Simulation summary

* InGaZnO4 in the amorphous phase, In atom (bonded to 5 O; to 6 O without the defect; 2.83 Å from the defect) at interstitial H (charge +1; as a hydroxyl; nearest metals Ga at 2.3 Å, Zn at 2.4 Å, Zn at 2.6 Å, In at 2.8 Å and In at 2.8 Å): r2SCAN (remark: not checked against measurements; a learned potential made the glass; includes a lasting rearrangement of the glass; without the cell's charged background, about 0.2 eV higher per unit of positive charge; with the core hole its sign may differ) initial-state chemical shift of the In 1s binding energy from its mean in the defect-free film 0.07 eV, change in the atom's initial-state In 1s binding energy on introducing the defect 0.29 eV